Computed values

## interstitial H at the (211) twin boundary in θ-CuAl2, one solute atom per 0.74 nm²
r2SCAN results
remark: not checked against measurements
minimum segregation energy over all sites, referenced to an interstitial site in bulk CuAl2 (negative = attractive): -0.12 eV

## interstitial O at the metastable form of the coincidence interface of Al-terminated θ-CuAl2(001) with N-terminated WC-type TaN(0001), one solute atom per 1.08 nm², matched at 3:15 surface cells, rotated by 15°, TaN strained by 0.1% and -3.7%
r2SCAN results
remark: not checked against measurements; an idealized interface, with no sites tried inside the TaN; the clean interface may be only metastable; a lower structure may exist
minimum segregation energy over all sites, referenced to an interstitial site in bulk CuAl2 (negative = attractive): -0.69 eV